DFT results

r2SCAN+rVV10 run on initially bare rutile SnO2(110), after replacing 0.8 O per nm² by S, 1.29 nm² surface cell (remark: from a provisional projection; sensitive to the slab's thickness) finished: initial mean ICOHP of intact Sn–O backbonds, surface Sn later bonded to 1 added S = -4.31 eV, average Sn-O back-bond ICOHP after surface modification (unbroken bonds, surface Sn with 1 added S) = -4.28 eV
r2SCAN+rVV10 run on restructured, hydroxylated tetragonal-phase SrTiO3(001) slab, SrO-terminated, with OH bridging pairs of Sr and lattice OH, 5.0 OH per square nanometre swapped for Cl, 1.21 nm² surface cell (remark: a rebuilt layer, which a real surface needn't reach; from a provisional projection) finished: initial mean ICOHP of intact Sr–O backbonds, surface Sr later bonded to 2 added Cl = -0.69 eV, average Sr-O back-bond ICOHP after surface modification (unbroken bonds, surface Sr with 2 added Cl) = -0.66 eV
r2SCAN+rVV10 run on surface-fluorinated α-Al2O3(0001) having 15.3 bridge-bonded F/nm² and then taking up 2.9 HF/nm², 1.37 nm² surface cell (remark: a rebuilt layer, which a real surface needn't reach; from a provisional projection) finished: initial mean ICOHP of intact Al–O backbonds, surface Al later bonded to 1 added F = -4.61 eV, average Al-O back-bond ICOHP after surface modification (unbroken bonds, surface Al with 1 added F) = -4.77 eV
r2SCAN+rVV10 run on structurally rearranged amorphous SiO2 carrying free OH groups after adsorbing 4.1 HF molecules per square nanometer, 1.45 nm² surface cell (remark: a rebuilt layer, which a real surface needn't reach; from a provisional projection; one patch of a glass that a learned potential made) finished: mean pre-modification ICOHP of the unbroken back bonds to O for a lifted surface Si atom that binds 2 added F = -9.07 eV, mean ICOHP per surviving Si–O back bond on the modified surface (lifted surface Si bonded to 2 of the added F atoms) = -9.27 eV
r2SCAN+rVV10 run on HBr/a-InGaZnO4 (coverage 7.7 nm⁻², clean starting surface), 1.16 nm² surface cell (remark: a rebuilt layer, which a real surface needn't reach; from a provisional projection; one patch of a glass that a learned potential made) finished: mean pre-modification ICOHP of the unbroken back bonds to O for a lifted surface Zn atom that binds 2 added Br = -2.58 eV, mean ICOHP per surviving Zn–O back bond on the modified surface (lifted surface Zn bonded to 2 of the added Br atoms) = -1.23 eV
r2SCAN+rVV10 run on rearranged, initially bare m-ZrO2(001) slab with O replaced at an areal density of 5.6 nm⁻² by 2 Cl per O, 1.07 nm² surface cell (remark: a rebuilt layer, which a real surface needn't reach; from a provisional projection) finished: initial mean ICOHP of intact Zr–O backbonds, surface Zr later bonded to 2 added Cl = -4.15 eV, average Zr-O back-bond ICOHP after surface modification (unbroken bonds, surface Zr with 2 added Cl) = -4.41 eV